Simulation summary

Crystal & Space group & Case & Functional & Remark & Result \\
\hline
orthorhombic Ba$_{4}$GaTaO$_{8}$ & Cmmm, orthorhombic & $\mathrm{As_{O}}$ (next to 1 Ga and 1 Ta), substituted fraction x = 1/24 & SCAN+rVV10 & - & net spin moment of the cell 1 μB; largest spin moment on one atom 0.340 μB \\
RbNaIrF6 & P312 & neutral Li interstitial, 27-atom cell & PBEsol & - & net spin moment of the cell 2 μB; largest spin moment on one atom 0.382 μB \\
baddeleyite TiO$_{2}$ & - & $\mathrm{Fe_{Ti}}$, substituted fraction x = 1/16 & PBEsol & - & net spin moment of the cell 4 μB; largest spin moment on one atom 2.964 μB \\
trigonal CaAg$_{2}$S$_{2}$ & P$\bar{3}$m1, trigonal & $\mathrm{Hg_{Ag}}$, substituted fraction x = 1/18 & r2SCAN & - & net spin moment of the cell 0.926 μB; largest spin moment on one atom 0.196 μB \\
BaC2 & C2/c & Cs substituting for Ba, 12.5% Cs & PBEsol & doubtful: the cell isn't fully relaxed & net spin moment of the cell 0.913 μB; largest spin moment on one atom 0.029 μB \\
rhombohedral Bi2 La1 O6 Sc1 & R3 & Cd on the Bi site (site 2 of 2), substitution level 1/6 & r2SCAN & - & net spin moment of the cell 1 μB; largest spin moment on one atom 0.188 μB \\
monoclinic K$_{2}$H$_{2}$FeOF$_{5}$ & C2/c, monoclinic & neutral $\mathrm{V_{F}}$ (site 3 of 3), 44 atoms per supercell & r2SCAN & - & net spin moment of the cell 19 μB; largest spin moment on one atom 4.068 μB \\
triclinic La$_{2}$W$_{2}$O$_{9}$ & - & $\mathrm{P_{O}}$ (site 7 of 9), substituted fraction x = 1/18 & r2SCAN & - & net spin moment of the cell 1 μB; largest spin moment on one atom 0.445 μB \\
B4PAsSb2 & I-42m & neutral B vacancy, 32-atom cell & r2SCAN & doubtful: the moment doesn't fit the electron count, so bands are partly filled on this k-mesh & net spin moment of the cell 0.776 μB; largest spin moment on one atom 0.088 μB \\
tetragonal CuAlTe$_{2}$ & I$\bar{4}$2d, tetragonal & $\mathrm{Ni_{Al}}$, 10% Ni doping & MGGAC & - & net spin moment of the cell 2.985 μB; largest spin moment on one atom 1.286 μB \\
tetragonal MgC$_{2}$ & P4$_{2}$/mnm, tetragonal & $\mathrm{Se_{C}}$, substituted fraction x = 1/32 & PBEsol & - & net spin moment of the cell 2 μB; largest spin moment on one atom 0.616 μB \\
ScNbO4 & C2/m & Fe substituting for Sc, 1 in 6 & PBEsol & - & net spin moment of the cell 5 μB; largest spin moment on one atom 3.804 μB \\
tetragonal Ga$_{2}$Te$_{3}$ & I4$_{1}$md, tetragonal & $\mathrm{As_{Te}}$ (2-fold site), substituted fraction x = 1/18 & SOGGA & - & net spin moment of the cell 0.961 μB; largest spin moment on one atom 0.320 μB \\
alpha-Si$_{3}$N$_{4}$ & - & $\mathrm{Re_{Si}}$ (site 1 of 2), substituted fraction x = 1/12 & r2SCAN & - & net spin moment of the cell 1 μB; largest spin moment on one atom 0.481 μB \\
rhombohedral Cd$_{2}$STe & R3m, rhombohedral & neutral $\mathrm{Cd_{Te}}$ (site 2 of 4), 48 atoms per supercell & SOGGA & doubtful: the moment doesn't fit the electron count, so bands are partly filled on this k-mesh & net spin moment of the cell 1.556 μB; largest spin moment on one atom 0.116 μB \\
monoclinic TaNbO$_{5}$ & Pm, monoclinic & neutral $\mathrm{V_{O}}$ (next to 2 Nb), 28 atoms per supercell & PBEsol & doubtful: the moment doesn't fit the electron count, so bands are partly filled on this k-mesh & net spin moment of the cell 0.697 μB; largest spin moment on one atom 0.256 μB \\
double perovskite Ba$_{2}$ScSbO$_{6}$ & - & $\mathrm{Sn_{Sb}}$, substituted fraction x = 1/4 & optB86b-vdW & doubtful & net spin moment of the cell 0.001 μB; largest spin moment on one atom 0.000 μB \\
L12-ordered Fe$_{3}$Pt & - & $\mathrm{Ir_{Fe}}$, substituted fraction x = 1/24 & HSE12s & - & net spin moment of the cell 76.83 μB; largest spin moment on one atom 3.510 μB \\
trigonal Al4 Ga1 In1 P6 & P3m1 & neutral P vacancy (site 4 of 6), 48 atoms/cell & BEEF-vdW & doubtful: the moment doesn't fit the electron count, so bands are partly filled on this k-mesh & net spin moment of the cell 0.778 μB; largest spin moment on one atom 0.047 μB \\
monoclinic CaPS$_{3}$ & P2$_{1}$/c, monoclinic & $\mathrm{Ge_{P}}$, substituted fraction x = 1/8 & LDA & - & net spin moment of the cell 0.989 μB; largest spin moment on one atom 0.154 μB \\
X1-La$_{2}$SiO$_{5}$ & - & $\mathrm{H_{O}}$ (site 4 of 5), substituted fraction x = 1/40 & AM05 & - & net spin moment of the cell 1 μB; largest spin moment on one atom 0.155 μB \\
alpha-Cu$_{3}$V$_{2}$O$_{8}$ & P$\bar{1}$, triclinic & $\mathrm{Cl_{O}}$ (site 2 of 4), substituted fraction x = 1/16 & HSE06 & doubtful & net spin moment of the cell 2.999 μB; largest spin moment on one atom 0.715 μB \\
rhombohedral AlB$_{4}$P$_{3}$As$_{2}$ & R3m, rhombohedral & $\mathrm{Ge_{P}}$ (site 1 of 3), substituted fraction x = 1/12 & LDA & doubtful & net spin moment of the cell 0.000 μB; largest spin moment on one atom 0.000 μB \\
triclinic Na$_{2}$CaP$_{2}$O$_{7}$ & P$\bar{1}$, triclinic & $\mathrm{Ge_{P}}$ (site 2 of 2), substituted fraction x = 1/8 & r2SCAN & - & net spin moment of the cell 1 μB; largest spin moment on one atom 0.628 μB \\
TlSe-type InGaTe$_{2}$ & - & $\mathrm{P_{In}}$, substituted fraction x = 1/8 & LDA & doubtful: the moment doesn't fit the electron count, so bands are partly filled on this k-mesh & net spin moment of the cell 1.522 μB; largest spin moment on one atom 0.366 μB \\
trigonal Ag$_{2}$IrF$_{6}$ & P$\bar{3}$1m, trigonal & $\mathrm{Co_{Ag}}$, substituted fraction x = 1/6 & HISS & - & net spin moment of the cell 5 μB; largest spin moment on one atom 2.774 μB \\
braggite (PdPt$_{3}$S$_{4}$) & - & $\mathrm{P_{S}}$, substituted fraction x = 1/16 & HSE06 & doubtful & net spin moment of the cell 1 μB \\
MgSiO$_{3}$ post-perovskite & Cmcm, orthorhombic & $\mathrm{Ir_{Mg}}$, substituted fraction x = 1/6 & r2SCAN & - & net spin moment of the cell 1 μB; largest spin moment on one atom 0.589 μB \\
MnO2 & Fd-3m & neutral O vacancy, 24-atom cell & GAM & not the ground state & net spin moment of the cell 26 μB; largest spin moment on one atom 3.488 μB \\
orpiment (As$_{2}$S$_{3}$) & - & $\mathrm{Sb_{S}}$ (site 1 of 3), substituted fraction x = 1/24 & LDA & - & net spin moment of the cell 1 μB; largest spin moment on one atom 0.678 μB \\
monoclinic HfAsO$_{4}$F & C2/m, monoclinic & neutral $\mathrm{As_{i}}$, 28 atoms per supercell & PBEsol & - & net spin moment of the cell 1 μB; largest spin moment on one atom 0.190 μB \\
monoclinic HfNb$_{2}$TiO$_{8}$ & C2, monoclinic & neutral $\mathrm{V_{O}}$ (next to 1 Hf and 2 Nb), 36 atoms per supercell & HSE03 & - & net spin moment of the cell 2.005 μB; largest spin moment on one atom 0.748 μB \\